DFT results

[hybrid DFT (HSE06)] BaEu3Ti4O10 [I4/mmm] (remark: doubtful: it includes the strain energy of another functional's geometry): formation energy from the elements = -2.95 eV/atom
[hybrid DFT (HSE06)] MnCo4 [I4/m], (110) surface, 3.9 Å film (remark: doubtful: it includes the strain energy of another functional's geometry): E_surf = 1.97 J/m²